{"formula": "amorphous Hf0.9Tb0.1O1.95 on monolayer WSe2", "xc": "r²SCAN", "remark": "a learned potential made the glass; this method failed its lab check", "insulator density [g/cm³]": 9.005, "insulator's optical permittivity": 4.143}
{"formula": "R-3m KLaO2(0001) on P42/nmc HfO2(101)", "xc": "r²SCAN+rVV10", "work of separation [J/m²]": 0.27, "shortest distance across [Å]": 3.14, "interface dipole [eV]": -0.81}